compound, symmetry, case, method, remark, top optical phonon [cm-1]
cubic Ra₂YMoO₆, #225, ε_biax = -0.75% in the (001) plane, PET-MAD-S 1.6 (machine-learned potential), without LO-TO splitting, 667